Simulation summary

At the DFT-HSE06 level, tetragonal MgRh2Si [P4/mmm, No. 123] shows a calculated band gap of 0.0 eV. According to PET-OMAD-S (machine-learned potential), orthorhombic PtAu3 [Pmm2, No. 25] has a ΔEf of 0.0 eV atom⁻¹.